[r2SCAN] Co-doped monoclinic Hf0.5Zr0.5O2 (P21/c) with Co on 9.38% of cation sites and charge-compensating vacancies on 4.69% of O sites, stress-free, Zr15Hf14Co3O61 SQS supercell, one configuration: mean static relative permittivity at constant strain = 18.0, lowest principal static dielectric constant at constant strain = 15.8, intermediate principal value of the clamped static dielectric tensor = 18.8, ε_max^S (static, largest principal value) = 19.4
[r²SCAN on r²SCAN+rVV10 geometries] bare Ru(0001), C atom (in CH3N; bonded to 3 H and N) of the adsorbed product of the step NMe2* → NMe* + CH3* (earlier: NMe2 is adsorbed alone), coverage 0.99 per nm² (remark: the product may have lower forms): ground-state QTAIM charge of C = 0.32 e, QTAIM charge of C in the presence of the core hole, including the hole's charge = -0.76 e, Bader electron gain ΔN of the adsorbate in response to core ionization (overestimates the transferred charge) = 0.59
[ωB97M-V//ωB97X-D3(BJ)] the gas-phase dissociation SbCl3(PH3)⁺ (in loosely held pieces) → SbCl2(PH3) + Cl⁺ (remark: not checked against measurements; DFT may falsely share the charge between the ion's pieces): D(0 K) = 7.34 eV
[PBEsol] W_5 on tetragonal W2N (β-Mo2N type), clean (001) surface (remark: the surface is metastable, as it has a lower form; the same calculation in r2SCAN+rVV10 missed its lab check; reactions weren't searched for, so a lower one may exist): relative energy of the surface-bond-cleaving geometry versus the lowest-lying intact geometry = -2.95 eV
[RPBE//rev-vdW-DF2] surface step SiH2Cl(ads) → SiH2(ads) + Cl(ads) on CsCl-structured RuSi(110) with mixed Ru/Si termination (remark: not checked against measurements): ΔE_rxn (species adsorbed separately) = 0.80 eV
[harmonic transition-state theory on RPBE//rev-vdW-DF2] dissociation of adsorbed HCO into adsorbed CO and H on Mo/Si-terminated tetragonal MoSi2(110): log10(k_1/s⁻¹), forward step, T = 200 °C = 6.1, log10(k_1/s⁻¹), forward step, T = 300 °C = 7.5, log10(k_1/s⁻¹), forward step, T = 400 °C = 8.5, log₁₀(k_−1/s⁻¹), reverse step, per site with θ = 1 for each reacting adsorbate, T = 300 °C = 0.3
[harmonic transition-state theory on optB88-vdW//rev-vdW-DF2] CH3N* → CH3* + N* on the Si-terminated CoSi2(111) surface (remark: the same calculation in rev-vdW-DF2 missed its lab check on barriers; the surface itself rearranges; a lower minimum than the products' lies just after the saddle): log₁₀(k_−1/s⁻¹), reverse step, per site with θ = 1 for each reacting adsorbate, T = 300 °C = -4.5
[ωB97M-V//r²SCAN+rVV10] amorphous SiO2 with 4.1 OH/nm², reaction O-H* + O-Si(OEt)3* → (O)2Si(OEt)2* + EtOH (later ligand exchange; following O-H* + Si(OEt)4 → O-Si(OEt)3* + EtOH; the grafted Si is bonded to one O of the surface), 1.45 nm² surface cell (remark: r2SCAN+rVV10 missed its lab check on barriers; one patch of a glass that a learned potential made): E_a = 1.38 eV, reverse activation energy from the adsorbed products = 0.88 eV
[LAK on r²SCAN geometries] amorphous In-Ga-Zn oxide (In:Ga:Zn = 1:3:6), Ga atom (bonded to 4 O; to 5 O without the defect; 3.63 Å from the defect) at an O vacancy holding two H (charge 0; as two H on metals; the missing O was bonded to 1 Ga and 3 Zn; nearest metals Zn at 2.0 Å, Zn at 2.1 Å, Ga at 2.6 Å, Zn at 2.8 Å and Zn at 3.3 Å) (remark: such values missed their lab check; a learned potential made the glass; the sign means little, as η is near 1): ⁷¹Ga C_Q = 9.9 MHz
[r2SCAN] amorphous 1:2:1 indium-gallium-zinc oxide, Ga atom (bonded to 5 O; 2.89 Å from the defect) at interstitial H (charge +1; as a hydroxyl; nearest metals Ga at 2.5 Å, Ga at 2.5 Å, In at 2.6 Å, Ga at 2.9 Å and Ga at 3.3 Å) (remark: not checked against measurements; a learned potential made the glass; without the cell's charged background, about 0.2 eV higher per unit of positive charge; with the core hole its sign may differ): Ga 1s BE shift (initial state only) vs. mean Ga BE of the defect-free film = 0.01 eV, Ga 1s BE shift (initial state only, same atom, defective minus pristine) = 0.30 eV
[ωB97M-V//ωB97X-D3(BJ)] gaseous MoCpH2⁻, quintet, anion of: (cyclopentadienyl)dihydridomolybdenum (remark: the singlet is spin-contaminated, so the true gap may differ much): quintet-to-singlet electronic energy change = 0.34 eV
[r²SCAN+rVV10] clean Si(001)-2×1, with its top layer of Ge, reaction S (adatom) + Ge (top layer) → S (top layer) + Ge (adatom) (incorporation of an adatom), 2.36 nm² cell: change in the cell's outward dipole (with S in the top layer, and the Ge atom that it displaced as an adatom nearby, from the slab with S as an adatom) = 0.13 e Å
[LDA on r²SCAN+rVV10 geometries] unsupported 6-cation-layer (001) slab cleaved from ferroelectric o-HfO2 (Pca21), polar c axis, 1×2 cell, 2 OH⁻ on the P+ face, 2 H⁺ on the P− face and 1 Ce_Hf per 52 Å², Ce in the P− surface cation layer (remark: not checked against measurements; sensitive to the arrangement of H): doping-induced change in the vacuum level difference (positive polar surface minus negative polar surface) = -0.53 eV
[scalar-relativistic r²SCAN] single gas-phase pair of neutral C and Cs atoms, lowest state found, V(r)/(Z_1Z_2e²/4πε_0r) (remark: not checked against measurements): interatomic screening function at 1.6 Å separation = 0.00126, interatomic screening function at 1.8 Å separation = 0.000321, interatomic screening function at 2 Å separation = -0.000246, interatomic screening function at 2.2 Å separation = -0.000802
[PBE0-D3(BJ)//ωB97X-D3(BJ)] H⁺ fragment ion production via e⁻ + HfH3(SH) → HfH2(SH) + H⁺ + 2e⁻ in the gas phase (remark: not checked against measurements): thermochemical threshold E_th(0 K) = 16.85 eV
[r2SCAN] non-crystalline Ga-Zn oxide of metal composition Ga:Zn = 1:1, Zn atom (neighbours O at 1.88, 1.96 and 2.08 Å; nearest metal Ga at 2.58 Å; 2.09 Å from the defect) at an O vacancy (charge +1; the missing O was bonded to 2 Ga and 1 Zn; nearest metals Ga at 1.5 Å, Ga at 2.0 Å, Zn at 2.1 Å, Ga at 3.3 Å and Ga at 3.4 Å) (remark: not checked against measurements; a learned potential made the glass; the isotropic part lacks core polarization; this form is never the stable one in HSE06): isotropic value of the ⁶⁷Zn hyperfine A tensor = 214 MHz, smallest-magnitude principal value of the ⁶⁷Zn hyperfine tensor = 199 MHz, intermediate-magnitude ⁶⁷Zn A-tensor principal component = 203 MHz, ⁶⁷Zn hyperfine coupling A_zz (largest-magnitude principal value) = 239 MHz
[RPBE//r²SCAN+rVV10] HfF4(100) with one added HfF4 unit, reaction Hf* + 4 F* + SiH4(g) → HfHF3(g) + SiH3F(g) at the added Hf atom (originally bonded to 6 F), 1.52 nm² cell (remark: r2SCAN+rVV10 missed its lab check on which materials etch): ΔE_overall per atom removed = 0.89 eV
[binary-encounter-Bethe (BEB) theory on Hartree-Fock orbitals with an ωB97M-V threshold] gaseous Cu(nacnac)(NH3), name: ammine(N,N'-dimethyl-2,4-pentanediiminato)copper (remark: not checked against measurements; Hartree-Fock's electronic state may differ from DFT's): total ionisation cross section σ_ion for 50 eV electrons = 25.3 Å², total ionisation cross section σ_ion for 70 eV electrons = 27.4 Å², total ionisation cross section σ_ion for 100 eV electrons = 27.3 Å², total ionisation cross section σ_ion for 200 eV electrons = 22.9 Å², total ionisation cross section σ_ion for 500 eV electrons = 14.2 Å², total ionisation cross section σ_ion for 1000 eV electrons = 8.86 Å²
[HSE06 ΔSCF on r²SCAN geometries] amorphous 2:1:1 indium-gallium-zinc oxide, In atom (neighbours O at 2.03, 2.05, 2.07, 2.19 and 2.52 Å; nearest metal Ga at 3.07 Å; 3.07 Å from the defect) at interstitial H (charge +1; as a hydroxyl; nearest metals Zn at 2.5 Å, In at 2.5 Å, In at 2.6 Å, Ga at 2.7 Å and In at 3.1 Å) (remark: not checked against measurements; a learned potential made the glass; without the cell's charged background, about 0.2 eV higher per unit of positive charge): In 3d XPS binding energy shift vs. the mean over In atoms in the defect-free film = 0.50 eV
[PBEsol ΔSCF on r²SCAN+rVV10 geometries] amorphous InGaZnO4 with 6.9 OH per nm², surface Ga atom (bonded to 4 O, and to N of the adsorbate; 0.8 Å below the adsorbate-free surface's top heavy atom) beside reacted Sn(NMe2)4 (turned into C8H25N4Sn (with H from the slab, on Ga and O)), coverage 0.86 per nm² (remark: its lab check passed, but had no case like this; one small patch, and a learned potential made the glass; the surface is metastable, as it has a lower form; its calibration, in a metal, may not carry over; other products may be lower): Ga 2p3/2 core-level binding energy (CLBE, from the surface's pre-adsorption vacuum level, aligned to one measured peak) = 1121.84 eV
[ωB97M-V/SMD//B3LYP-D4 with 12 explicit outer waters] aqueous species Zn(NO2)(H2O)4⁺, octahedral, singlet, ligand bound by 2 O; ligand, in any protonation state: nitrite: total charge on the outer waters from IAO population analysis = 0.48 e
[RPBE on rescaled r²SCAN geometries] AlRu (space group #221), freestanding [100]-oriented nanowire, 0.48 nm in diameter,, 4 atoms/cell, cell formula Al2Ru2, 300 K, I ∥ wire axis (remark: not checked against measurements): G_ball = 3.90 G₀, Sharvin conductance per unit area = 1.66 ×10¹⁵ S/m², ballistic conductance per unit area relative to bulk = 1.34, fraction of bulk conductivity at the same constant scattering time = 1.11
[scalar-relativistic Hartree-Fock] single gas-phase pair of neutral F and Mg atoms, lowest electronic state found, relative to the separated-atom limit (remark: not checked against measurements): potential energy of interaction with the atoms 0.4 Å apart = 542.1 eV, potential energy of interaction with the atoms 0.45 Å apart = 389.5 eV, potential energy of interaction with the atoms 0.5 Å apart = 286.8 eV, potential energy of interaction with the atoms 0.6 Å apart = 167.3 eV, potential energy of interaction with the atoms 0.7 Å apart = 107.7 eV, potential energy of interaction with the atoms 0.8 Å apart = 75.27 eV
[r²SCAN+rVV10] •Si≡C3 defect near the SiO2/4H-SiC(1-100) interface, 0.3 Å into the 4H-SiC from interface 2, total charge 0, reaction: Si• + H2 → Si-H + H (remark: one path at one site in one model; the same calculation in HSE06 missed its lab check): E_IS relative to neutral DB + H2(g) = 0.01 eV, E(separated products) − E(separated reactants) = 0.84 eV